Calculated properties

At the r2SCAN+rVV10 level, a vacuum-separated ZrO₂ (010) slab containing 6 cation planes and constructed from the antipolar orthorhombic structure (space group Pbca) (indices referred to a 10.1 × 5.3 × 5.1 Å cell, in-plane lattice parameters optimized, as-cut areas used, clean surfaces) (remark: this method missed its lab check) shows an interlayer relaxation between cation layers 1 and 2 relative to the bulk (numbered from the surface, averaged over both faces) of -4.7 %, an interlayer relaxation between cation layers 2 and 3 relative to the bulk (numbered from the surface, averaged over both faces) of -0.3 % and an interlayer relaxation between cation layers 3 and 4 relative to the bulk (numbered from the surface, averaged over both faces) of -0.4 %. At the r2SCAN+rVV10 level, a free-standing (110) slab of polar orthorhombic (Pca21) HfO₂ with 8 cation layers (polar axis along c, under +3% biaxial strain, clean surfaces) (remark: this method missed its lab check) shows an interlayer relaxation between cation layers 1 and 2 relative to the bulk (numbered from the surface, averaged over both faces) of -20.3 %, an interlayer relaxation between cation layers 2 and 3 relative to the bulk (numbered from the surface, averaged over both faces) of 9.3 %, an interlayer relaxation between cation layers 3 and 4 relative to the bulk (numbered from the surface, averaged over both faces) of -7.0 % and an interlayer relaxation between cation layers 4 and 5 relative to the bulk (numbered from the surface, averaged over both faces) of 4.3 %.